First-principles data

Within Hartree-Fock, the zirconium titanium tin sulfide ZrTiSnS6 (R-3, no. 148) (R-3 order with 100% unlike pairs) (remark: doubtful: it includes the strain energy of another functional's geometry) is found to have a relative energy vs. R3 ordering of 0.040 meV atom⁻¹.
ordered CdSi0.5Ge0.5O3 (R-3, no. 148) (R-3 order with 100% unlike pairs) was studied in DFT (PBEsol), where its relative energy vs. R3 ordering equals 0.643 meV atom⁻¹.